Simulation summary

Calculations on Br₆Rb₂Si (Fm-3m) with r2SCAN+rVV10 yield an average volume per atom of 30.3 Å³/atom.
With r2SCAN meta-GGA, we obtain for CaHgIn (Pnma) a magnetic moment of 0.00 μB/atom.
Calculations on Cl₆CuMnRb₂ (I4/mmm) with r2SCAN+U+rVV10 yield an average volume per atom of 24.1 Å³/atom.
With GGA-PBE, we obtain for CsHg2AlTe4 (I-42d) an average volume per atom of 45.3 Å³/atom.